First-principles data

Within HSE06, monoclinic Cu2SiSe3 (Cc) is found to have a net magnetic moment of 0.0 μB/atom. tetragonal Ca2YMg2Ge2O8(AsO4) (I4_1/acd) was studied in r²SCAN, where its formation energy equals -2.7 eV/atom. Within PBEsol, LaMoN3 (R3c) is found to have a density of 7.24 g/cm³. tetragonal CsPt5Ga8 (P4/mbm) was studied in RPBE (remark: on (001)), where its double layer's capacitance in RPBE equals 12.5 μF/cm² and its potential of zero charge in RPBE equals -2.25 V. Within r²SCAN, tetragonal Cu2CdGeO4 (I-42m) is found to have a calculated band gap of 0.0 eV. tetragonal KIn4 (110) (I4/mmm) was studied in r²SCAN, where its work function equals 3.5 eV. trigonal Mg2CdO3 (P-3m1) was studied in r²SCAN, where its calculated least direct gap equals 2.87 eV. trigonal GdCu18In9Ga8O36 (P3m1) was studied in r²SCAN, where its shear modulus equals 47 GPa and its Young's modulus equals 127 GPa. Within r2SCAN+rVV10, cubic IrTe3 (Im-3) is found to have a formation energy of 0.0 eV/atom. Within r2SCAN+rVV10, rhombohedral Y6Zr3N8F2 (R-3m) is found to have a volume of 13 Å³/atom. orthorhombic La3InO6 (110) (Cmc2_1) was studied in band alignment in G0W0 (on r2SCAN's bands), where its electron affinity by G0W0 at the most stable face equals 1.59 eV. Within r²SCAN, orthorhombic Tm2Te3 (Fddd) (remark: 4f moments left out) is found to have a net magnetic moment of 0.0 μB/atom. Within the study of a defect in HSE06 (with r2SCAN+rVV10's lattice and size correction), Cd on In's site in chalcopyrite LiInS2 (I-42d) is found to have a defect's donor level by HSE06, below the conduction-band bottom of 2.43 eV, a defect's acceptor level by HSE06, above the valence-band top of 0.91 eV and a defect's deepest level by HSE06, from the nearer band edge of 0.91 eV. Within HSE06, monoclinic SnO2 (C2/m) is found to have a calculated least direct gap of 3.37 eV, a density of 6.55 g/cm³ and an energy above competing phases of 60 meV/atom. When SnO2 (cassiterite, P42/mnm) is measured, the density is 7 g/cm³ (synthetic). When SnO2 (rutile, P42/mnm) is measured, the band gap is 3.7 eV (0 K). Within r²SCAN, CsCu5AuP2 (P3m1) is found to have a volume of 18 Å³/atom. monoclinic Ca3Sc4O9 (C2/m) was studied in r²SCAN, where its shear modulus equals 83 GPa and its Young's modulus equals 211 GPa. Within r2SCAN+U, triclinic NaCa3Mn4HSi8O23 (P1) is found to have a formation energy of -2.9 eV/atom. rhombohedral YScC (R3) was studied in r²SCAN (remark: the magnetic order is undecided), where its net magnetic moment equals 0.2 μB/atom. Within r2SCAN+U+rVV10, rhombohedral Li3Ni3TaO7 (R3) is found to have a bulk modulus of 150 GPa. Within r²SCAN, tetragonal TaMo7Ge4Si12 (I4/mmm) is found to have a shear modulus of 170 GPa and a Young's modulus of 400 GPa. rhombohedral AlVO4 (R-3) was studied in HSE06, where its calculated least direct gap equals 4.56 eV. Within HSE06, tetragonal Ba9Ge4O (I4/m) is found to have a calculated band gap of 0.4 eV. tetragonal GeS2 (P4_2/nmc) was studied in the study of doping limits (r2SCAN+rVV10, against HSE06's band edges), where its p-type doping limit above the valence-band top equals -0.49 eV, its n-type doping limit below the conduction-band bottom equals -0.21 eV and its higher doping limit equals -0.21 eV. hexagonal Ba2Th3Sn3C (0001) (P6_3/mcm) was studied in r²SCAN, where its ionization energy equals 2.5 eV. Within r2SCAN+U, orthorhombic AlTi15O32 (Fmmm) is found to have a net magnetic moment of 0.0 μB/atom. Within r²SCAN, cubic TiVMnFe (F-43m) is found to have a volume of 13 Å³/atom. orthorhombic CoSn4 (Ccce) was studied in r²SCAN (remark: the magnetic order is undecided), where its net magnetic moment equals 0.0 μB/atom. Ca3Hf5Zr2N10 (R-3m) was studied in r²SCAN, where its net magnetic moment equals 0.0 μB/atom. monoclinic BaSr(O2)2 (C2/m) was studied in r2SCAN+U ΔSCF, scaled to measurement, where its estimated energy of Ce³⁺'s lowest 4f-5d absorption equals 3.07 eV. Within r²SCAN, orthorhombic W5ReSi12 (Cmme) is found to have a volume of 13 Å³/atom. Within r²SCAN, orthorhombic Mg3Mo2O9 (Pnma) is found to have a density of 3.44 g/cm³, an energy above competing phases of 25 meV/atom and a cohesive energy of 5.53 eV/atom. Within r²SCAN, tetragonal Ti2RuO6 (P4_2/mnm) is found to have a net magnetic moment of 0.0 μB/atom.